1. (101) surface of α-cristobalite SiO2 with a single-silanol density of 4.9 nm⁻², surface O atom (bonded to H and Si, and to Al of the adsorbate; donating an H bond to O; level with the adsorbate-free surface's top heavy atom) beside the adsorbed product of the step O-AlMe(OiPr)* + O3 → O-Al(OiPr)(CH2-OOOH)* (earlier: AlMe2(OiPr) monomer binds at O-H and loses Me as CH4), coverage 0.61 × 10¹⁴ cm⁻²: r2SCAN ΔSCF on r2SCAN+rVV10 geometries (remark: its lab check passed, but had no case like this; the product may have lower forms) O 1s XPS binding energy referred to the vacuum level of the surface before adsorption and calibrated to a single measured peak 539.34 eV, XPS chemical shift of O 1s from the substrate component 1.36 eV, O 1s core-level shift excluding final-state screening, relative to the same line of the substrate 1.28 eV, O 1s core-level shift from the substrate line (final-state part only) 0.08 eV